- RbB₃C₅ in Amm2: PBE electronic DOS in a window of about ±0.2 eV centered on the Fermi energy 0.217 states/eV per atom
- L12 Ni₃Pt: PBE electronic DOS in a window of about ±0.2 eV centered on the Fermi energy 1.575 states/eV per atom, Fermi velocity averaged over the Fermi surface 2.607 10⁵ m/s, spin polarisation near the Fermi level -62.73 %, maximum local spin moment 0.717 Bohr magnetons
- Co₃Fe₃Si₂ in R3m: LDA electronic DOS in a window of about ±0.2 eV centered on the Fermi energy 0.804 states/eV per atom, spin polarisation near the Fermi level -35.99 %, maximum local spin moment 2.484 Bohr magnetons
- CuMgO₂ in Amm2: vdW-DF-C09 electronic DOS in a window of about ±0.2 eV centered on the Fermi energy 0.410 states/eV per atom, Fermi velocity averaged over the Fermi surface 3.295 10⁵ m/s
- Nb3TaCN3 in Pmm2: rSCAN electronic DOS in a window of about ±0.2 eV centered on the Fermi energy 0.459 states/eV per atom
- GeSi₄C₅ in R3m, at 1.5 GPa: LDA (remark: doubtful) electronic DOS in a window of about ±0.2 eV centered on the Fermi energy 0.186 states/eV per atom
- L12 AuCu3 in Pm-3m: AM05 electronic DOS in a window of about ±0.2 eV centered on the Fermi energy 0.286 states/eV per atom, Fermi velocity averaged over the Fermi surface 8.888 10⁵ m/s
- InMn₃Ti₃Sb in Amm2, (001) plane strained biaxially by +2.4%: WC (remark: doubtful) electronic DOS in a window of about ±0.2 eV centered on the Fermi energy 0.840 states/eV per atom, spin polarisation near the Fermi level -14.72 %, maximum local spin moment 2.561 Bohr magnetons
- Sn₃Si₂Ge₅ in R3m, uniaxially strained by +0.8% along [0001]: PBE electronic DOS in a window of about ±0.2 eV centered on the Fermi energy 0.072 states/eV per atom, energy difference ΔE with respect to the unstrained lattice 0.508 meV atom⁻¹, uniaxial normal stress (compression negative) 0.800 GPa
- VSn2S3Se3 in P3m1: PBE+D3(BJ) electronic DOS in a window of about ±0.2 eV centered on the Fermi energy 0.359 states/eV per atom, spin polarisation near the Fermi level 77.65 %, maximum local spin moment 1.185 Bohr magnetons
- NbAlPbLaO₆ in F-43m, (001) in-plane biaxial strain of -4.5%, no out-of-plane cell relaxation: r2SCAN electronic DOS in a window of about ±0.2 eV centered on the Fermi energy 0.447 states/eV per atom, energy difference ΔE with respect to the unstrained lattice 77.95 meV atom⁻¹, average in-plane stress (tensile positive) -26.19 GPa
- HfZrSi₂ in Pmmm, lattice parameters set to ZrTiSi₂ values: PBE electronic DOS in a window of about ±0.2 eV centered on the Fermi energy 0.386 states/eV per atom, Fermi velocity averaged over the Fermi surface 5.439 10⁵ m/s
- PtLiF₆ in R-3: PBE electronic DOS in a window of about ±0.2 eV centered on the Fermi energy 0.978 states/eV per atom
- copper aluminum selenide in Amm2, (001) plane strained biaxially by -1%: LDA electronic DOS in a window of about ±0.2 eV centered on the Fermi energy 0.191 states/eV per atom, Fermi velocity averaged over the Fermi surface 8.711 10⁵ m/s
- IrCu2Al3 in Fmm2: vdW-DF-C09 electronic DOS in a window of about ±0.2 eV centered on the Fermi energy 0.328 states/eV per atom
- CuGaF2Cl2 in P4mm: RPBE electronic DOS in a window of about ±0.2 eV centered on the Fermi energy 0.221 states/eV per atom